methylated amorphous SiO2 with 2.8 × 10¹⁴ Si-CH3/cm² and 1.4 × 10¹⁴ OH/cm² (SiOCH model), reaction O-H* + Ru(EtCp)(NC4H4) → O-Ru(NC4H4)* + EtCpH (Ru(EtCp)(NC4H4) = (ethylcyclopentadienyl)(pyrrolyl)ruthenium), in-plane cell area 1.45 nm², pressure of the gas 10 Pa; transition-state theory on rev-vdW-DF2//r2SCAN+rVV10 (remark: this method missed its lab check on sticking probabilities; a lower path may exist; one patch of a glass that a learned potential made; the product can fall back, so it assumes a further step that takes 1 s; the slab may have a lower form); lg(r_net / s⁻¹) per site, competing pathways excluded, T = 150 °C -21.0; lg(r_net / s⁻¹) per site, competing pathways excluded, T = 250 °C -16.6; lg(r_net / s⁻¹) per site, competing pathways excluded, T = 350 °C -13.4; lg(r_net / s⁻¹) per site, competing pathways excluded, T = 450 °C -11.4
amorphous Al2O3 with 7.2 OH per 100 Å² of surface, reaction O-[C4H12NSi]* + HfCl4 → O-HfCl3* + [C4H12NSi]Cl at a full inhibitor layer of bis(dimethylamino)dimethylsilane (bound by SiMe2(NMe2)2 + H* → SiC4H12N* + C2H7N; 1.8 per nm²), in-plane cell area 1.11 nm², pressure of the gas 10 Pa; transition-state theory on optB88-vdW//r2SCAN+rVV10 (remark: not checked against measurements; an unconfirmed saddle; one patch of a glass that a learned potential made; the separated products may be too high; the slab has a lower form; with estimated vibrations); lg(r_net / s⁻¹) per site, competing pathways excluded, T = 150 °C -10.2; lg(r_net / s⁻¹) per site, competing pathways excluded, T = 250 °C -7.3; lg(r_net / s⁻¹) per site, competing pathways excluded, T = 350 °C -6.1
O-terminated TiN(111) with 1 ML O on the sites of the next N layer and H on 1/3 of the O atoms, reaction Ru(C6H6)(chd) → Ru(C6H6)* + chd (Ru(C6H6)(chd) = (benzene)(1,3-cyclohexadiene)ruthenium), in-plane cell area 0.93 nm², pressure of the gas 10 Pa; transition-state theory on rev-vdW-DF2//r2SCAN+rVV10 (remark: this method missed its lab check on sticking probabilities; a structure isn't fully relaxed; crowded by its periodic images; its electronic state is in doubt; with estimated vibrations); lg(r_net / s⁻¹) per site, competing pathways excluded, T = 150 °C -24.1; lg(r_net / s⁻¹) per site, competing pathways excluded, T = 250 °C -19.6; lg(r_net / s⁻¹) per site, competing pathways excluded, T = 350 °C -16.5; lg(r_net / s⁻¹) per site, competing pathways excluded, T = 450 °C -14.2
amorphous HfO2 with 6.7 F per nm², reaction HfCl4 → HfCl4* (between the inhibitors) at a full inhibitor layer of aniline (bound by aniline → aniline*; 3.3 per nm²), less one molecule per cell,, 1.19 nm² cell, gas at 10 Pa; transition-state theory on ωB97M-V//r2SCAN+rVV10 (remark: not checked against measurements; a lower path may exist; from a constrained structure, not a true saddle; one patch of a glass that a learned potential made; the product can fall back, so it assumes a further step that takes 1 s; the slab has a lower form; the top may be a constrained point on the way into the layer; with estimated vibrations); lg(r_net / s⁻¹) per site, competing pathways excluded, T = 150 °C 4.1; lg(r_net / s⁻¹) per site, competing pathways excluded, T = 250 °C 4.0; lg(r_net / s⁻¹) per site, competing pathways excluded, T = 350 °C 2.3